When a (112̄0)-oriented surface of RbCoBiCl₆ (space group P312, #149) (d_slab = 6.7 Å) is calculated with HISS, the ionisation energy is 8.22 eV.
When a (110)-oriented surface of Ta₄MoCr (space group P4/mmm, #123) (d_slab = 8.9 Å) is calculated with HSE03, the vacuum work function is 4.76 eV.
When the (001) surface of Ti2TaCo3 (space group Imma) (17.6 Å film) is calculated with HSE (remark: doubtful: it includes the strain energy of another functional's geometry), the surface energy σ is 2.62 J/m².
We ran HSE on a (101̄0)-oriented surface of CoPd (space group P3̄m1, #164) (d_slab = 9.1 Å) and found that its DOS within ~0.2 eV of E_F is 0.357 states/eV per atom, its spin polarization near E_F is -38.29 % and its largest local spin magnetic moment μ_spin is 2.279 Bohr magnetons.
We ran rSCAN on In₃GaSe₄ (space group Pm3̄m, #221) and found that its DOS within ~0.4 eV of E_F is 0.377 states/eV per atom.
We ran PBEsol+D3 on a neutral Zn vacancy defect in MgSn₂ZnO₄ (space group Pm, #6) (32-atom supercell, elemental reference states) (remark: doubtful: it includes the strain energy of another functional's geometry) and found that its formation energy is 2.81 eV.
We ran GGA-PBEsol on TiNb₂Mn₃ (space group P4/mmm, #123) and found that its DOS within ~0.2 eV of E_F is 0.699 states/eV per atom, its spin polarization near E_F is -10.01 %, its Hill shear modulus is 88.19 GPa, its E_VRH is 233.6 GPa, its C11 is 419.6 GPa and its C12 is 124.0 GPa.
When a sheet of CoO2 (space group R-3m) (2 layers) is calculated with r2SCAN+D3(BJ), the magnetic moment per atom is 0.33 Bohr magnetons per atom.
We ran r²SCAN on a (010)-oriented surface of Ni₂GaP (space group P2₁/c, #14) (d_slab = 8.4 Å) and found that its avg. NN distance r_NN is 2.254 Å, its film thickness (nucleus to nucleus) is 7.964 Å and its smallest interatomic separation is 2.142 Å.
We ran GGA-PBEsol on a neutral Y-on-Pt antisite (5-fold site) in Y₂Pt₃CuGe₄ (space group P4̄m2, #115) (30 atoms/cell) and found that its DOS within ~0.4 eV of E_F is 0.389 states/eV per atom.
We ran r²SCAN on a (10-10) film of CrIr5 (about 12 Å thick ({11-20} on the underlying hexagonal axes), with Rh for the outermost Ir) (remark: doubtful: a missing or small moment may come from starting with too little spin, or none) and found that its vacuum work function is 4.38 eV.
When Bi substituting for As in Pd7ZnAs2Te2 (space group I4/mmm) (1 in 4) is calculated with GGA-PBEsol, the DOS within ~0.4 eV of E_F is 0.422 states/eV per atom.